Simulation summary

Within r2SCAN, substitutional hafnium on the titanium site in tetragonal Co3Ti2Y (space group No. 123) (1 in every 8 substituted) is found to have an average DOS within approximately ±0.4 eV of the Fermi level of 0.440 states/eV per atom, a spin polarization near the Fermi level of 47.41 %, a total magnetic moment per cell of 8.868 μB and a largest local spin magnetic moment μ_spin of 1.354 μB.

L10 NiFe (space group P4/mmm) was studied in MN15-L, where its average DOS within approximately ±0.4 eV of the Fermi level equals 0.606 states/eV per atom, its spin polarization near the Fermi level equals -59.32 % and its largest local spin magnetic moment μ_spin equals 3.029 μB. In experiments on Fe0.5Ni0.5 (alloy, Fm-3m), the ordered moment is 2.6 μB (for Fe, neutron diffraction and magnetometry).

Au substituting for Pt in L12 Pt3Sn (space group Pm-3m) (8.33% Au) was studied in r2SCAN+SOC, where its average DOS within approximately ±0.4 eV of the Fermi level equals 0.294 states/eV per atom.

orthorhombic ordered Hf1.5Ti1.5Al (space group No. 25) was studied in PBEsol, where its average DOS within approximately ±0.4 eV of the Fermi level equals 0.956 states/eV per atom.

Within HSE06, rhombohedral FeCr3Mo2 (space group No. 166) is found to have an average DOS within approximately ±0.4 eV of the Fermi level of 0.762 states/eV per atom.

Substitutional bismuth on the tin site (4-fold site) in orthorhombic Sn3GaRh4Ca2 (space group No. 21) (1 in every 9 substituted) was studied in PBEsol, where its average DOS within approximately ±0.4 eV of the Fermi level equals 0.498 states/eV per atom.

Within r2SCAN+rVV10, substitutional selenium on the arsenic site (site 3 of 5) in monoclinic ordered MoP0.75As1.25 (space group No. 8) (1 in every 15 substituted) is found to have an average DOS within approximately ±0.4 eV of the Fermi level of 0.343 states/eV per atom.

Mg3Ga (space group Pmmn) was studied in LDA (remark: doubtful), where its average DOS within approximately ±0.4 eV of the Fermi level equals 0.400 states/eV per atom.